First-principles data

BaSrIn, film, in (110) orientation,, ~14 Å thick, outermost Ba replaced by Na; HSE06; density of states within about 0.2 eV of the Fermi level 1.089 states/eV per atom
TiNi2CuAl2 [Amm2, No. 38]; MVS; density of states within about 0.2 eV of the Fermi level 0.675 states/eV per atom
Ti6ZnAs2 [P-62m, No. 189]; HSE06; density of states within about 0.2 eV of the Fermi level 0.543 states/eV per atom
Zr6Zn5In [Immm, No. 71], (001) surface, 13.1 Å thick; r2SCAN+SOC; density of states within about 0.2 eV of the Fermi level 0.826 states/eV per atom
SrMg2SnSi [I4mm, No. 107], (100) surface, 4.6 Å thick; r2SCAN+D3(BJ)-ATM+SOC; density of states within about 0.2 eV of the Fermi level 0.349 states/eV per atom
Fe2Co3Ni2 [R3m, No. 160]; optPBE-vdW; density of states within about 0.2 eV of the Fermi level 1.063 states/eV per atom; spin polarisation near the Fermi level -64.08 %; largest spin moment on one atom 2.452 μB
LaCo4B4 [P42/n, No. 86], (001) surface, 3.8 Å thick; r2SCAN+rVV10; density of states within about 0.2 eV of the Fermi level 0.702 states/eV per atom
Ca3Sn [P63/mmc, No. 194], (10-10) surface, 12.3 Å thick; r2SCAN+SOC; density of states within about 0.2 eV of the Fermi level 0.397 states/eV per atom
AgAuCuSn [P3m1, No. 156]; r2SCAN+D3(BJ); density of states within about 0.2 eV of the Fermi level 0.366 states/eV per atom; mean Fermi velocity 9.638 10⁵ m/s
LaPt2Ga [P63/mmc, No. 194]; BEEF-vdW; density of states within about 0.2 eV of the Fermi level 0.478 states/eV per atom
SrPdAuSn2 [P4/nmm, No. 129], (100) surface, 4.7 Å thick; r²SCAN (remark: doubtful); density of states within about 0.2 eV of the Fermi level 0.632 states/eV per atom
BaGa2Ge2 [I4/mmm], (100) surface, 17.8 Å film; r2SCAN-L; density of states within about 0.2 eV of the Fermi level 0.382 states/eV per atom
Zn3Al [R-3m], (11-20) surface, 5.6 Å film; LDA; density of states within about 0.2 eV of the Fermi level 0.339 states/eV per atom
TaMoS2Se2 [P2/m, No. 10], isolated sheet, 3-layer slab; rev-vdW-DF2; density of states within about 0.2 eV of the Fermi level 0.575 states/eV per atom
Sc3Ir2Co [P-3m1, No. 164], (10-10) surface, 7.7 Å thick; r²SCAN; density of states within about 0.2 eV of the Fermi level 0.525 states/eV per atom; spin polarisation near the Fermi level -8.09 %; largest spin moment on one atom 1.725 μB
NiCu3Al6 [P3m1, No. 156], (11-20) surface, 6.1 Å thick; PBEsol; density of states within about 0.2 eV of the Fermi level 0.341 states/eV per atom
Pd8Cu, (110) film, about 12 Å thick ({100} on the underlying cubic axes), with Pt for the outermost Pd; PBEsol; density of states within about 0.2 eV of the Fermi level 1.659 states/eV per atom
Mg3RhCu2In3, film, in (10-10) orientation,, thickness: approx. 13 Å, indexing: ordered cell, substitution: Hg for outermost In; vdW-DF3-opt2; density of states within about 0.2 eV of the Fermi level 0.425 states/eV per atom
Nb3Mo2Ru [Cmmm], (010) surface, 6.7 Å film; r2SCAN+SOC; density of states within about 0.2 eV of the Fermi level 0.948 states/eV per atom
Zr2GaN [R3m]; r2SCAN+SOC; density of states within about 0.2 eV of the Fermi level 0.385 states/eV per atom; mean Fermi velocity 4.637 10⁵ m/s
TiNi2Cu [Pmmn], (100) surface, 8.3 Å film; r2SCAN+rVV10; density of states within about 0.2 eV of the Fermi level 0.623 states/eV per atom
LaIrIn2 [Cmcm, No. 63], (010) surface, 15.3 Å thick; r²SCAN; density of states within about 0.2 eV of the Fermi level 0.511 states/eV per atom
NbNi8, film, in (100) orientation,, ≈11-Å-thick layer, film plane {110} in the underlying cubic frame, outermost Ni exchanged for Cu; HSE06; density of states within about 0.2 eV of the Fermi level 0.324 states/eV per atom; spin polarisation near the Fermi level -16.10 %; largest spin moment on one atom 0.652 μB
Au4Cu2Zn3, (001) film, about 12 Å thick (on the ordered crystal's own axes), with Pd for the outermost Au; HSE06 (remark: doubtful); density of states within about 0.2 eV of the Fermi level 0.243 states/eV per atom
Hf2TiN [Immm], (100) surface, 11.3 Å film; HSE12s; density of states within about 0.2 eV of the Fermi level 0.682 states/eV per atom
TaCu5 [P4/mmm], (110) surface, 3.8 Å film; LDA; density of states within about 0.2 eV of the Fermi level 0.747 states/eV per atom
Ca6PdBi2 [P-62m, No. 189], (10-10) surface, 14.5 Å thick; HSE06; density of states within about 0.2 eV of the Fermi level 0.416 states/eV per atom
Ca3InGa, (001) film, about 8 Å thick ({110} on the underlying tetragonal axes); LDA; density of states within about 0.2 eV of the Fermi level 0.814 states/eV per atom
NbRu2Fe [P4/mmm, No. 123], (110) surface, 6.6 Å thick; HSE06; density of states within about 0.2 eV of the Fermi level 0.509 states/eV per atom; spin polarisation near the Fermi level -7.48 %; largest spin moment on one atom 3.620 μB
Ti3Ir2CuGaAl2 [Amm2, No. 38], (010) surface, 6.2 Å thick; HSE06; density of states within about 0.2 eV of the Fermi level 0.541 states/eV per atom
TiW8 [I4/mmm, No. 139], (110) surface, 13.4 Å thick; r2SCAN+rVV10; density of states within about 0.2 eV of the Fermi level 0.446 states/eV per atom
Pt3Ge2Si2 [C2/m, No. 12], (001) surface, 14.9 Å thick; HSE06; density of states within about 0.2 eV of the Fermi level 0.299 states/eV per atom